Computed values

strontium gold zinc silicide (Sr2Au2Zn3Si3) (C2); HSE (remark: doubtful: the cell and its end members may not have kept one structure); E_mix (ref. SrAuZn3 and SrAuSi3, both I4mm) 25.18 meV atom⁻¹